Simulation summary

compound, space group, system, theory, remark, result
a free-standing (001) film of 8 cation layers cut from polar orthorhombic (Pca21) Hf0.5Zr0.5O2, -, "polar axis c, Hf and Zr in alternate planes, bare, faces named by its polarization as cut", r2SCAN+rVV10, "not checked against measurements; the film left that phase as it relaxed, and what it became depends on the search", mean nearest-neighbor cation–anion distance in cation layer 1 from the polarization's positive face 2.043 Å; mean nearest-neighbor cation–anion distance in cation layer 2 from the polarization's positive face 2.099 Å; mean nearest-neighbor cation–anion distance in cation layer 3 from the polarization's positive face 2.127 Å; mean nearest-neighbor cation–anion distance in cation layer 4 from the polarization's positive face 2.130 Å; mean nearest-neighbor cation–anion distance in cation layer 5 from the polarization's positive face 2.130 Å; mean nearest-neighbor cation–anion distance in cation layer 6 from the polarization's positive face 2.127 Å
indium antimonide InSb, "F-43m, no. 216", "in tension along [100], other stresses relaxed", r2SCAN, -, E_strain at tensile strain ε = 15% 106.0 meV/atom; E_strain at tensile strain ε = 17.5% 143.2 meV/atom; E_strain at tensile strain ε = 20% 184.9 meV/atom; E_strain at tensile strain ε = 22.5% 230.1 meV/atom; E_strain at tensile strain ε = 25% 277.6 meV/atom; E_strain at tensile strain ε = 27.5% 326.7 meV/atom
a-SiO2 with 4.1 surface OH sites per nm², -, "band of the symmetric C-H stretch of CH2 bonded to C and Si (one mode per cell) at the reacting site after the step O-H* + Si(nPr)(OMe)3 → O-Si(nPr)(OMe)2* + MeOH, 1.5 nm² cell", PBEsol, "not checked against measurements; one small patch, and a learned potential made the glass; the product may have lower forms", "integrated IR absorption intensity per cell, polarised along the surface normal 0.2 km/mol"
(111) surface of cubic (Fm-3m) HfO2, -, "bare, lowest termination found", r2SCAN+rVV10, not checked against measurements; keeps its phase only while its symmetry is held, surface energy 1.34 J/m²
clean α-Al2O3(0001) surface, -, "C atom (bonded to 2 F and C, and to Al of the surface) of intact adsorbed hexafluorobutadiene, coverage 0.73 per nm²", r2SCAN ΔSCF on r2SCAN+rVV10 geometries, not checked against measurements, C 1s core-level shift (CLS) from the line of C with bonds to 2 F and to C in gas-phase C4F6 -3.08 eV; initial-state contribution to the C 1s core-level shift relative to C bonded to 2 F and C in gas-phase C4F6 -2.31 eV; final-state contribution to the C 1s core-level shift relative to C bonded to 2 F and C in gas-phase C4F6 -0.77 eV
a free-standing (0001) film of 4 cation layers cut from wurtzite (P63mc) ZnO, -, "2×2 cell, with 2 × (F⁻ added on the positive face and H⁺ added on the negative face) per 36 Å² cell", r2SCAN+rVV10, not checked against measurements, mean nearest-neighbor cation–anion distance in cation layer 1 from the polarization's positive face 2.020 Å; mean nearest-neighbor cation–anion distance in cation layer 2 from the polarization's positive face 1.975 Å; mean nearest-neighbor cation–anion distance in cation layer 3 from the polarization's positive face 1.972 Å; mean nearest-neighbor cation–anion distance in cation layer 4 from the polarization's positive face 1.956 Å
zinc-blende GaP, -, "Ga-site W, charge -1, no free-carrier scattering, 1e20 defects/cm³", HSE06 (partly with r2SCAN force constants) + T-matrix and Boltzmann transport, "the same calculation in r2SCAN missed its lab check on dopants that give free carriers; from a small supercell, whose images affect the defect strongly", mean rate of pure mass-difference scattering of phonons by defects at 0.5 THz 0.025 ns⁻¹; mean rate of pure mass-difference scattering of phonons by defects at 1 THz 0.57 ns⁻¹; mean rate of pure mass-difference scattering of phonons by defects at 1.5 THz 6.1 ns⁻¹; mean rate of pure mass-difference scattering of phonons by defects at 2 THz 87 ns⁻¹; mean rate of pure mass-difference scattering of phonons by defects at 3 THz 42 ns⁻¹
gaseous SnCl3(NMe2), -, name: trichloro(dimethylamido)tin, B2GP-PLYP-D3(BJ)//ωB97X-D3(BJ), not checked against measurements, vertical ionisation energy (VIE) 9.02 eV; adiabatic ionization potential 8.30 eV; vertical electron affinity 0.62 eV; EA_adiab 1.99 eV; vertical photodetachment energy of the anion 3.21 eV
N2H4* + Br* -> NH2NH* + HBr* on Mo (111), -, -, rev-vdW-DF2, this method missed its lab check, barrier height from the separately adsorbed reactants 1.56 eV
the reaction SiH3SiHSiH3* → SiH3SiH* + SiH3* on Si-terminated Mo3Si(110), -, -, rev-vdW-DF2, -, "transition-state Si–Si bond length for the bond being broken 3.29 Å; absolute value of the transition-state imaginary frequency, frozen slab 105 1/cm; net Bader charge on the adsorbate in the activated complex -0.32 e; zero-point energy correction to the forward activation energy -0.02 eV"
"β-Ga2O3 film (C2/m phase, (001) orientation, free-standing, 4 cation layers)", -, "indexed on a 12.2 × 3.0 × 5.8 Å cell, bare", LDA on r2SCAN+rVV10 geometries, not checked against measurements; it may have no barrier to the lower form; only metastable, γ_surf (mean of both faces) 1.92 J/m²; energy relative to the bulk β (C2/m) phase 558.8 meV per cation; absolute vacuum-level difference between the two surfaces 1.28 eV
PtAl2, Fm-3m, "interstitial Cl, another low site, Cl takes a site of Al and pushes that atom out, Cl next to 4 Pt and 4 Al, host Al displaced off the lattice sites, 0.41 Å from the nearest ideal Al site", r2SCAN, -, closest Cl-Pt contact 2.44 Å; closest Cl-Al contact 2.81 Å
"Ge(100)(2×1)-Cl, one Cl atop each dimer atom", -, "etch step (*Ge)2GeCl2 → the surface without it + GeCl2(g) (GeCl2 leaving; once the site has reacted with 1 Cl2), 1.28 nm² cell", RPBE//r2SCAN+rVV10, r2SCAN+rVV10 missed its lab check on desorption; includes the strain of a crowded layer, reaction energy to the separated products -1.20 eV; product desorption energy -0.74 eV
titanium at a Σ7 (0001) twist boundary in hexagonal close-packed ruthenium, -, "substituting for Ru, 2.26 solute atoms per nm²", LAK + Landauer transport, the same calculation in r2SCAN missed its lab check on pure metals' clean boundaries; the solute changed the boundary's structure; may not be converged, excess specific resistance relative to the clean boundary 0.054 fΩ m²; specific resistance 0.687 fΩ m²; average electron reflection coefficient 53.8 %; area-normalized Landauer conductance 0.7827 ×10¹⁵ S/m²
tetragonal (P42/nmc) HfO2 with Si on 6.25% of the cation sites, -, "clamped to the polar phase's (111) plane at 0% biaxial strain, in its own lowest orientation, one quasi-random Hf30Si2O64 cell", HSE06 on r2SCAN+rVV10 geometries, "not checked against measurements; the tetragonal cell is distorted, and is tetragonal only on average", calculated Eg (counting any defect levels) 6.29 eV
the gas-phase dissociative electron attachment e⁻ + PtI → Pt⁻ + I, -, -, PBE0-D3(BJ)//ωB97X-D3(BJ), "not checked against measurements; includes a large, rough spin-orbit shift", thermochemical onset at 0 K 0.69 eV